First-principles data

[PBEsol at r²SCAN's lattice] sinoite (Si2N2O), F–P defect pair (F_{O}–P_{Si}), charge 0, C1 symmetry, atom: the defect's F, with 1 Si as neighbours: Einstein wavenumber ν̃_E in the stiffest direction with the remaining atoms held fixed = 702 cm-1
[DFT-r2SCAN] wurtzite AlN, Be–C defect pair (Be_{Al}–C_{N}), charge +4, C1 symmetry, atom: the defect's Be, with 2 N and 1 C as neighbours: Einstein wavenumber ν̃_E in the stiffest direction with the remaining atoms held fixed = 881 cm-1, Einstein-oscillator wavenumber ν̃_E for one atom vibrating along its second-stiffest axis in an otherwise rigid lattice = 663 cm-1, Einstein wavenumber along the softest principal axis (all other atoms fixed) = 464 cm-1
[DFT-r2SCAN] zinc-blende InP (F-43m), B on In's site next to interstitial H, charge -1, C3v symmetry, atom: the defect's B, with 1 H and 3 P as neighbours (remark: the defect has a further local mode, which wasn't calculated): Einstein wavenumber ν̃_E in the stiffest direction with the remaining atoms held fixed = 765 cm-1, Einstein-oscillator wavenumber ν̃_E for one atom vibrating along its second-stiffest axis in an otherwise rigid lattice = 499 cm-1, Einstein wavenumber along the softest principal axis (all other atoms fixed) = 499 cm-1
[DFT-r2SCAN] wurtzite ZnO (P63mc), Ag on Zn's site next to Si on Zn's site, charge +1, C1 symmetry, atom: the defect's Si, with 4 O as neighbours: Einstein wavenumber ν̃_E in the stiffest direction with the remaining atoms held fixed = 656 cm-1, Einstein-oscillator wavenumber ν̃_E for one atom vibrating along its second-stiffest axis in an otherwise rigid lattice = 607 cm-1, Einstein wavenumber along the softest principal axis (all other atoms fixed) = 602 cm-1
[DFT-r2SCAN] rutile GeO2 (P42/mnm), Al on Ge's site next to Si on Ge's site, charge -1, C2v symmetry, atom: the defect's Al, with 6 O as neighbours: Einstein wavenumber ν̃_E in the stiffest direction with the remaining atoms held fixed = 508 cm-1, Einstein-oscillator wavenumber ν̃_E for one atom vibrating along its second-stiffest axis in an otherwise rigid lattice = 415 cm-1, Einstein wavenumber along the softest principal axis (all other atoms fixed) = 407 cm-1
[DFT-r2SCAN] A-La2O3, N–N defect pair (N_{O}–N_{O}), charge +2, at a 6-fold site of O and a 4-fold site of O, Cs symmetry, atom: one of the defect's two N, with 1 N and 4 La as neighbours: Einstein wavenumber ν̃_E in the stiffest direction with the remaining atoms held fixed = 1047 cm-1, Einstein-oscillator wavenumber ν̃_E for one atom vibrating along its second-stiffest axis in an otherwise rigid lattice = 444 cm-1, Einstein wavenumber along the softest principal axis (all other atoms fixed) = 274 cm-1
[DFT-r2SCAN] ordered Hf0.5Zr0.5O2 (Pc), Al–C defect pair (Al_{Hf}–C_{O}), polar orthorhombic phase, Hf and Zr in alternate (001) planes, charge +3, at a 3-fold site of O, C1 symmetry, atom: the defect's Al, with 4 O, 1 C, 1 Hf and 1 Zr as neighbours: Einstein wavenumber ν̃_E in the stiffest direction with the remaining atoms held fixed = 552 cm-1, Einstein-oscillator wavenumber ν̃_E for one atom vibrating along its second-stiffest axis in an otherwise rigid lattice = 496 cm-1, Einstein wavenumber along the softest principal axis (all other atoms fixed) = 380 cm-1
[HSE06 at r²SCAN's lattice] Si-I, As–S defect pair (As_{Si}–S_{Si}), charge +1, C3v symmetry, atom: the defect's S, with 3 Si as neighbours: highest single-atom vibrational wavenumber in a 64-site cell with one k-point and all other atoms frozen = 325 cm-1
[DFT-r2SCAN] zinc-blende GaP (F-43m), interstitial H next to interstitial H, charge 0, D2d symmetry, atom: the other of the defect's two H, with 1 H as neighbours: Einstein wavenumber ν̃_E in the stiffest direction with the remaining atoms held fixed = 2944 cm-1, Einstein-oscillator wavenumber ν̃_E for one atom vibrating along its second-stiffest axis in an otherwise rigid lattice = 732 cm-1, Einstein wavenumber along the softest principal axis (all other atoms fixed) = 405 cm-1
[DFT-r2SCAN] HfO2 (Pca21), Si on Hf's site next to Ta on Hf's site, charge +1, C1 symmetry, atom: the defect's Si, with 4 O as neighbours (remark: the structure may be metastable in r2SCAN): Einstein wavenumber ν̃_E in the stiffest direction with the remaining atoms held fixed = 622 cm-1, Einstein-oscillator wavenumber ν̃_E for one atom vibrating along its second-stiffest axis in an otherwise rigid lattice = 593 cm-1, Einstein wavenumber along the softest principal axis (all other atoms fixed) = 502 cm-1
[DFT-r2SCAN] wurtzite GaN (P63mc), Be–vacancy defect pair (Be_{Ga}–v_{N}), charge 0, C3v symmetry, atom: the defect's Be, with 3 N as neighbours: Einstein wavenumber ν̃_E in the stiffest direction with the remaining atoms held fixed = 667 cm-1, Einstein-oscillator wavenumber ν̃_E for one atom vibrating along its second-stiffest axis in an otherwise rigid lattice = 660 cm-1, Einstein wavenumber along the softest principal axis (all other atoms fixed) = 475 cm-1
[DFT-r2SCAN] CuAu-I ordered In0.5Ga0.5As, Be–Te defect pair (Be_{Ga}–Te_{As}), In and Ga in alternate (001) planes (the real alloy is mostly random), charge 0, Cs symmetry, atom: the defect's Be, with 3 As and 1 Te as neighbours: Einstein wavenumber ν̃_E in the stiffest direction with the remaining atoms held fixed = 451 cm-1, Einstein-oscillator wavenumber ν̃_E for one atom vibrating along its second-stiffest axis in an otherwise rigid lattice = 445 cm-1, Einstein wavenumber along the softest principal axis (all other atoms fixed) = 349 cm-1
[RPBE at r²SCAN's lattice] 4H-SiC (P63mc), Be–P defect pair (Be_{Si}–P_{Si}), 4H polytype, charge -1, Cs symmetry, atom: the defect's P, with 4 C as neighbours: Einstein wavenumber ν̃_E in the stiffest direction with the remaining atoms held fixed = 535 cm-1
[DFT-r2SCAN] MgO (Fm-3m), N on O's site next to N on O's site, charge +4, C2v symmetry, atom: one of the defect's two N, with 1 N and 4 Mg as neighbours: Einstein wavenumber ν̃_E in the stiffest direction with the remaining atoms held fixed = 1490 cm-1, Einstein-oscillator wavenumber ν̃_E for one atom vibrating along its second-stiffest axis in an otherwise rigid lattice = 507 cm-1, Einstein wavenumber along the softest principal axis (all other atoms fixed) = 227 cm-1
[DFT-r2SCAN] BN (F-43m), O on N's site next to O on N's site, charge 0, Cs symmetry, atom: the defect's O with the longer distance to its nearest B, with 3 B as neighbours: Einstein wavenumber ν̃_E in the stiffest direction with the remaining atoms held fixed = 716 cm-1, Einstein-oscillator wavenumber ν̃_E for one atom vibrating along its second-stiffest axis in an otherwise rigid lattice = 687 cm-1, Einstein wavenumber along the softest principal axis (all other atoms fixed) = 609 cm-1
[DFT-r2SCAN] rutile SnO2 (P42/mnm), In–N defect pair (In_{Sn}–N_{O}), charge +4, C1 symmetry, atom: the defect's N, with 2 O as neighbours: Einstein wavenumber ν̃_E in the stiffest direction with the remaining atoms held fixed = 987 cm-1, Einstein-oscillator wavenumber ν̃_E for one atom vibrating along its second-stiffest axis in an otherwise rigid lattice = 939 cm-1, Einstein wavenumber along the softest principal axis (all other atoms fixed) = 336 cm-1
[DFT-r2SCAN] alpha-Al2O3, Si–O defect pair (Si_{Al}–O_{i}), charge +1, C1 symmetry, atom: the defect's O, with 1 O, 1 Si and 1 Al as neighbours: Einstein wavenumber ν̃_E in the stiffest direction with the remaining atoms held fixed = 924 cm-1, Einstein-oscillator wavenumber ν̃_E for one atom vibrating along its second-stiffest axis in an otherwise rigid lattice = 643 cm-1, Einstein wavenumber along the softest principal axis (all other atoms fixed) = 326 cm-1
[DFT-r2SCAN] tungstenite (WS2) (P63/mmc), Mo–H defect pair (Mo_{W}–H_{i}), 2H polytype, at the measured lattice, charge 0, Cs symmetry, atom: the defect's H, with 1 S as neighbours: Einstein wavenumber ν̃_E in the stiffest direction with the remaining atoms held fixed = 2002 cm-1, Einstein-oscillator wavenumber ν̃_E for one atom vibrating along its second-stiffest axis in an otherwise rigid lattice = 667 cm-1, Einstein wavenumber along the softest principal axis (all other atoms fixed) = 589 cm-1
[DFT-r2SCAN] bixbyite In2O3, N–N defect pair (N_{O}–N_{O}), charge +3, C2 symmetry, atom: one of the defect's two N, with 1 N and 2 In as neighbours: Einstein wavenumber ν̃_E in the stiffest direction with the remaining atoms held fixed = 1296 cm-1, Einstein-oscillator wavenumber ν̃_E for one atom vibrating along its second-stiffest axis in an otherwise rigid lattice = 337 cm-1, Einstein wavenumber along the softest principal axis (all other atoms fixed) = 242 cm-1
[DFT-r2SCAN] zinc-blende AlAs (F-43m), O on As's site next to a vacancy of Al, charge -2, C3v symmetry, atom: the defect's O, with 3 Al as neighbours: Einstein wavenumber ν̃_E in the stiffest direction with the remaining atoms held fixed = 421 cm-1, Einstein-oscillator wavenumber ν̃_E for one atom vibrating along its second-stiffest axis in an otherwise rigid lattice = 420 cm-1, Einstein wavenumber along the softest principal axis (all other atoms fixed) = 317 cm-1
[PBEsol at r²SCAN's lattice] monoclinic ZrO2, Si–vacancy defect pair (Si_{Zr}–v_{O}), charge -1, at a 3-fold site of O, C1 symmetry, atom: the defect's Si, with 2 O and 1 Zr as neighbours: Einstein wavenumber ν̃_E in the stiffest direction with the remaining atoms held fixed = 458 cm-1
[DFT-r2SCAN] cubic ZnTe (F-43m), P-for-Te substitution, charge -1, Td symmetry, atom: the defect's P, with 4 Zn as neighbours: Einstein wavenumber ν̃_E in the stiffest direction with the remaining atoms held fixed = 311 cm-1, Einstein-oscillator wavenumber ν̃_E for one atom vibrating along its second-stiffest axis in an otherwise rigid lattice = 311 cm-1, Einstein wavenumber along the softest principal axis (all other atoms fixed) = 311 cm-1
[DFT-r2SCAN] zinc-blende GaAs (F-43m), Te–H defect pair (Te_{As}–H_{i}), charge 0, C3v symmetry, atom: the defect's H, with 1 Ga as neighbours: Einstein wavenumber ν̃_E in the stiffest direction with the remaining atoms held fixed = 1696 cm-1, Einstein-oscillator wavenumber ν̃_E for one atom vibrating along its second-stiffest axis in an otherwise rigid lattice = 744 cm-1, Einstein wavenumber along the softest principal axis (all other atoms fixed) = 742 cm-1
[DFT-r2SCAN] diamond-cubic Ge (Fd-3m), Al on Ge's site next to P on Ge's site, at the measured lattice, charge 0, C3v symmetry, atom: the defect's Al, with 1 P and 3 Ge as neighbours: Einstein wavenumber ν̃_E in the stiffest direction with the remaining atoms held fixed = 334 cm-1, Einstein-oscillator wavenumber ν̃_E for one atom vibrating along its second-stiffest axis in an otherwise rigid lattice = 334 cm-1, Einstein wavenumber along the softest principal axis (all other atoms fixed) = 313 cm-1